Simulation summary

Formula  System  Theory  Remark  Result
bare TiN(100)  reaction Mo(PhEt)2 → C16H19Mo* + H* (by C-H scission, on the surface's metal atoms; Mo(PhEt)2 = bis(ethylbenzene)molybdenum) at a full inhibitor layer of bis(dimethylamino)dimethylsilane (bound by SiMe2(NMe2)2 → SiC4H12N* + C2H6N*; 1.1 per nm²), 1.78 nm² cell, gas at 10 Pa  transition-state theory on rev-vdW-DF2//r2SCAN+rVV10  not checked against measurements; with estimated vibrations  Arrhenius activation energy of the reaction from the adsorbed state (250 °C) 1.78 eV; log10 of the rate constant of the reaction from the adsorbed state in s⁻¹ (250 °C) -4.3; log10 of the reverse rate constant in s⁻¹ (250 °C) 11.7
pristine Cu(111)  reaction Ru(tmm)(CO)3 → Ru(tmm)(CO)2* + CO* (Ru(tmm)(CO)3 = tricarbonyl(trimethylenemethane)ruthenium) at a full inhibitor layer of butylamine (bound by BuNH2 → C4H10N* + ½ H2; 6.1 per nm²), less one molecule per cell,, lateral cell area 1.48 nm², under 10 Pa of gas  transition-state theory on optB88-vdW//r2SCAN+rVV10  not checked against measurements; an unconfirmed saddle; with estimated vibrations  Arrhenius activation energy of the reaction from the adsorbed state (250 °C) 3.10 eV; log10 of the rate constant of the reaction from the adsorbed state in s⁻¹ (250 °C) -16.8; log10 of the reverse rate constant in s⁻¹ (250 °C) 12.1; log10 of the forward rate per site in s⁻¹, ignoring the reverse reaction (250 °C) -24.5
amorphous Ta2O5 with 4.7 OH/nm²  reaction [C4H9S]* + MoCl5 → Cl* + [C4H9S]MoCl4 at a full inhibitor layer of butanethiol (bound by BuSH + OH* → C4H9S* + H2O; 3.1 per nm²), lateral cell area 1.27 nm², under 10 Pa of gas  transition-state theory on optB88-vdW//r2SCAN+rVV10  not checked against measurements; a higher saddle may lie on the way; from a constrained structure, not a true saddle; one patch of a glass that a learned potential made; the products lie above the transition state; the slab has a lower form; with estimated vibrations  Arrhenius activation energy of the reaction from the adsorbed state (400 °C) 0.24 eV; log10 of the rate constant of the reaction from the adsorbed state in s⁻¹ (400 °C) 11.4
amorphous SiO2 with 4.1 OH/nm²  reaction O-H* + SiMe3Cl → O-SiMe3* + HCl (SiMe3Cl = chlorotrimethylsilane), lateral cell area 1.45 nm², under 10 Pa of gas  transition-state theory on ωB97M-V//r2SCAN+rVV10  r2SCAN+rVV10 missed its lab check on sticking probabilities; one patch of a glass that a learned potential made; the slab has a lower form  Arrhenius activation energy of the reaction from the adsorbed state (250 °C) 1.42 eV; log10 of the rate constant of the reaction from the adsorbed state in s⁻¹ (250 °C) -2.4; log10 of the reverse rate constant in s⁻¹ (250 °C) -0.8; log10 of the reaction probability per collision (250 °C) -11.3
pristine W(110)  reaction LaCp3 → C15H14La* + H* (by C-H scission; LaCp3 = tris(cyclopentadienyl)lanthanum), lateral cell area 1.13 nm², under 10 Pa of gas  transition-state theory on r2SCAN+rVV10  this method missed its lab check on sticking probabilities; crowded by its periodic images; the adsorbed molecule has a nearly broken bond  Arrhenius activation energy of the reaction from the adsorbed state (250 °C) 0.07 eV; log10 of the prefactor of the reaction from the adsorbed state in s⁻¹ (250 °C) 13.0; log10 of the rate constant of the reaction from the adsorbed state in s⁻¹ (250 °C) 12.4
amorphous HfO2 with 6.7 OH/nm²  reaction [C4H4N]* + HfCl4 → Cl* + [C4H4N]HfCl3 at a full inhibitor layer of pyrrole (bound by pyrrole + OH* → C4H4N* + H2O; 3.3 per nm²), lateral cell area 1.19 nm², under 10 Pa of gas  transition-state theory on ωB97M-V//r2SCAN+rVV10  not checked against measurements; from a constrained structure, not a true saddle; one patch of a glass that a learned potential made; the products lie above the transition state; with estimated vibrations  Arrhenius activation energy of the reaction from the adsorbed state (250 °C) 0.42 eV; log10 of the rate constant of the reaction from the adsorbed state in s⁻¹ (250 °C) 9.0; log10 of the reaction probability per collision (250 °C) -0.1
wurtzite CoO(0001) with 5.7 bridging OH per nm² (a model of cobalt's native oxide)  reaction RuCp2 → C10H9Ru* + H* (by C-H scission, and then H2O leaves to the gas, taking the surface's OH with it; RuCp2 = bis(cyclopentadienyl)ruthenium), 1.40 nm² cell, gas at 10 Pa  transition-state theory on rev-vdW-DF2//r2SCAN+rVV10  this method missed its lab check on sticking probabilities; a higher saddle may lie on the way; an unconfirmed saddle; from a constrained structure, not a true saddle; this method nearly closes the oxide's gap  Arrhenius activation energy of the reaction from the adsorbed state (250 °C) 0.55 eV; log10 of the rate constant of the reaction from the adsorbed state in s⁻¹ (250 °C) 7.4; log10 of the reverse rate constant in s⁻¹ (250 °C) 8.9; log10 of the reaction probability per collision (250 °C) -4.6
Si(100)-(2×1):H with one H per dimer atom  reaction [C4H9O3P]H* + HfCl4 → [C4H9O3P]HfCl3* + HCl at a full inhibitor layer of butylphosphonic acid (bound by BuPO3H2 + H* → PC4H10O3* + H2; 5.1 per nm²), less one molecule per cell,, lateral cell area 1.18 nm², under 10 Pa of gas  transition-state theory on optB88-vdW//r2SCAN+rVV10  not checked against measurements; from a constrained structure, not a true saddle; the products lie above the transition state; with estimated vibrations  Arrhenius activation energy of the reaction from the adsorbed state (250 °C) 1.09 eV; log10 of the rate constant of the reaction from the adsorbed state in s⁻¹ (250 °C) 2.6; log10 of the reaction probability per collision (250 °C) -4.7
AlN(0001), with NH2 on three in four of the top Al atoms and NH3 on the rest  reaction N-H* + Ru(acac)3 → N-Ru(acac)2* + Hacac (Ru(acac)3 = tris(acetylacetonato)ruthenium), 1.00 nm² cell, gas at 10 Pa  transition-state theory on optB88-vdW//r2SCAN+rVV10  r2SCAN+rVV10 missed its lab check on sticking probabilities; a higher saddle may lie on the way; crowded by its periodic images; the polar slab has an unscreened field  Arrhenius activation energy of the reaction from the adsorbed state (250 °C) 1.08 eV; log10 of the rate constant of the reaction from the adsorbed state in s⁻¹ (250 °C) 1.5; log10 of the reverse rate constant in s⁻¹ (250 °C) 11.0; log10 of the reaction probability per collision (250 °C) -9.1
amorphous Si3N4 with 4.3 NH2 and 4.3 NH per nm², carrying the product of RuO4 → RuO4* (with new covalent bonds)  reaction RuO2(μ-O)2* + H2 → (RuO2(μ-O)2·H2)* (with its H-H bond parted), lateral cell area 1.16 nm², under 10 Pa of gas  transition-state theory on HSE06-D3(BJ)//r2SCAN+rVV10  not checked against measurements; a spin crossing wasn't calculated; its edge-sharing tetrahedra may be unusually reactive; one patch of a glass that a learned potential made; the precursor's own reaction is doubtful; the slab has a lower form  Arrhenius activation energy of the reaction from the adsorbed state (250 °C) 0.79 eV; log10 of the rate constant of the reaction from the adsorbed state in s⁻¹ (250 °C) 2.7; log10 of the reverse rate constant in s⁻¹ (250 °C) -18.5; log10 of the reaction probability per collision (250 °C) -10.1
pristine Pt(111)  reaction [C4H9S]* + MoO2Cl2 → Cl* + [C4H9S]MoO2Cl at a full inhibitor layer of butanethiol (bound by BuSH → C4H9S* + ½ H2; 5.4 per nm²), lateral cell area 1.67 nm², under 10 Pa of gas  transition-state theory on optB88-vdW//r2SCAN+rVV10  not checked against measurements; from a constrained structure, not a true saddle; the top may be a constrained point on the way into the layer; with estimated vibrations  Arrhenius activation energy of the reaction from the adsorbed state (400 °C) 2.07 eV; log10 of the rate constant of the reaction from the adsorbed state in s⁻¹ (400 °C) -3.3; log10 of the reaction probability per collision (400 °C) -15.6
amorphous Al2O3 with 7.2 OH/nm²  reaction [C6H6N]* + MoCl5 → Cl* + [C6H6N]MoCl4 at a full inhibitor layer of aniline (bound by aniline + OH* → C6H6N* + H2O; 4.5 per nm²), less one molecule per cell,, lateral cell area 1.11 nm², under 10 Pa of gas  transition-state theory on rev-vdW-DF2//r2SCAN+rVV10  not checked against measurements; from a constrained structure, not a true saddle; one patch of a glass that a learned potential made; the slab has a lower form; with estimated vibrations  Arrhenius activation energy of the reaction from the adsorbed state (400 °C) 0.53 eV; log10 of the rate constant of the reaction from the adsorbed state in s⁻¹ (400 °C) 6.4; log10 of the reaction probability per collision (400 °C) -6.7